Re substituting for Ni in NiO (R-3m) (1 in 14) was studied in PBEsol, where its length of lattice vector a equals 2.919 Å, its c equals 7.315 Å, its average distance from the impurity site to the 6 nearest atoms equals 2.041 Å and its ΔV/V (per-atom volumes) equals 2.975 %.

LaPdCuSn2 (Cmme) was studied in r2SCAN, where its length of lattice vector a equals 6.378 Å, its b equals 6.402 Å and its c equals 10.85 Å.

Within r2SCAN, a Cr-for-vanadium substitution in SrV2O5 (Pmmn, #59) (substituted fraction x = 1/8) is found to have a length of lattice vector a of 3.737 Å, a b of 11.10 Å, a c of 5.099 Å, a mean shortest interatomic distance from the doping site of 1.682 Å and a ΔV/V (per-atom volumes) of -0.514 %.

A Ge-for-Bi substitution in rhombohedral bismuth selenide (substituted fraction x = 1/14) was studied in r2SCAN+D3(BJ), where its length of lattice vector a equals 4.120 Å, its c equals 29.21 Å, its average distance from the impurity site to the 6 nearest atoms equals 2.868 Å and its ΔV/V (per-atom volumes) equals -1.734 %.